DFT results

WC run on CoCuSn2 [P-3m1] finished: density of states within about 0.2 eV of the Fermi level = 0.648 states/eV per atom, mean Fermi velocity = 5.378 10⁵ m/s
PBE run on vanadium iron carbide VFeC [P3m1] finished: density of states within about 0.2 eV of the Fermi level = 0.982 states/eV per atom, mean Fermi velocity = 2.242 10⁵ m/s, spin polarisation near the Fermi level = 9.84 %, largest spin moment on one atom = 0.898 μB
PBE run on ruthenium hydride RuH₃ [R3̄c], at 8 GPa finished: density of states within about 0.2 eV of the Fermi level = 0.470 states/eV per atom, spin polarisation near the Fermi level = -3.11 %, largest spin moment on one atom = 0.137 μB
PBEsol run on thorium hexaboride [Pm3̄m], +1.6% biaxial strain in the (001) plane finished: density of states within about 0.2 eV of the Fermi level = 0.233 states/eV per atom, energy relative to the unstrained cell = 8.498 meV/atom, mean in-plane stress, positive in tension = 8.414 GPa
WC run on Au-Ag-Sn compound AuAgSn₃ [C2], +1.2% shear strain between [001] and [010] finished: density of states within about 0.2 eV of the Fermi level = 0.378 states/eV per atom, energy relative to the unstrained cell = 0.145 meV/atom, shear stress = 0.180 GPa
LDA run on Sc2Nb2CN3 [R-3m] finished: density of states within about 0.2 eV of the Fermi level = 0.329 states/eV per atom
LDA run on molybdenum mononitride [P6₃/mmc], -4.5% uniaxial strain along [0001] finished: density of states within about 0.2 eV of the Fermi level = 0.396 states/eV per atom
PBEsol run on niobium(IV) oxide [I4₁/amd], -1.5% biaxial strain in the (110) plane, other dimensions held finished: density of states within about 0.2 eV of the Fermi level = 0.227 states/eV per atom, energy relative to the unstrained cell = 7.497 meV/atom, mean in-plane stress, positive in tension = -6.553 GPa